Calculated properties

Q: What does PET-OMat-S (machine-learned potential) give for Cd2SeS (space group P-4m2)?
A: The energy of mixing from CdS and CdSe in the F-43m structure is 5.672 meV/atom.